La₂NbAsO₈ (I4̄m2, No. 119)
functional: HISS
remark: doubtful
harmonic mean of the directional hole effective masses: 1.676 mₑ

HfPtNiZn (F4̄3m, No. 216), +2% biaxial strain in the (111) plane
functional: PET-OMat-S (machine-learned potential)
strain energy per atom: 8.018 meV/atom
⟨σ_∥⟩ (tension positive): 4.379 GPa